Simulation summary

Calculations on SiHCl2 adsorbed on the CH2CHCH2-precovered Si-terminated NiSi2(111) surface (5.2 CH2CHCH2/nm²) (periodic surface cell of 1.15 square nanometres) with r2SCAN+rVV10//rev-vdW-DF2 (remark: the same calculation in rev-vdW-DF2 missed its lab check on clean surfaces; the surface itself rearranges; the layer has a lower arrangement that the search missed; the search may have missed a lower arrangement of the layer) yield a formation energy E_f with respect to gaseous HCl, SiH4 and H2 of -1.64 eV and a ΔE_ads relative to the clean surface (positive = weaker adsorption) of 0.93 eV.
With ωB97M-V//ωB97X-D3(BJ), we obtain for a ligand-transfer intermediate in the gas-phase reaction WH2Cl4 + BH3 → WH3Cl3 + BH2Cl (singlet spin state, old bonds retained alongside the new) (remark: not checked against measurements) an enthalpy relative to the separated reactants at 298 K of -121.2 kJ/mol.
Calculations on the complex formed by B-site Al and B-site C (Al_B–C_B) in h-boron nitride in P63/mmc, hexagonal (at the measured lattice, charge +1, atom: N with 1 C at 1.33 Å, 1 B at 1.46 Å and 1 Al at 1.80 Å, 1.3 Å from the defect) with r2SCAN ΔSCF (remark: such values missed their lab check) yield a N 1s core-level shift relative to the perfect crystal of 1.39 eV, a N 1s initial-state CLS vs. defect-free bulk of 1.51 eV and a screening contribution to the N 1s binding-energy shift with respect to the pristine crystal of -0.12 eV.
Calculations on the reaction Sc(acac)3* → Sc(acac)2* + acac* on Al/Sc-terminated Al3Sc(111) precovered with 3.4 C2H5 per nm² (2.03 nm² cell, acac: acetylacetonate) with harmonic transition-state theory on RPBE//rev-vdW-DF2 (remark: DFT didn't follow the whole path; may be too fast, as any rise to the separated fragments isn't counted) yield a log₁₀ of the reaction probability per gas-surface collision at 300 °C, without blocking by the layer of -44.2.